Calculated properties

formula & space group & theory & elastic shear modulus [GPa] & modulus of elasticity [GPa] \\
\hline
Nb$_{3}$GaSi & Cmmm & r²SCAN & 116 & 289 \\
La$_{3}$Pt$_{4}$Zn$_{4}$ & Immm & r²SCAN & 25 & 71 \\
Ti4Mo2Si5 & Ibam & r²SCAN & 124 & 304 \\
Al$_{7}$RhW$_{12}$O$_{48}$ & P1 & r²SCAN & 40 & 90 \\